Q: What does r²SCAN give for orthorhombic Sc2GeS4 [Pnma]?
A: The formation energy is -1.58 eV per atom.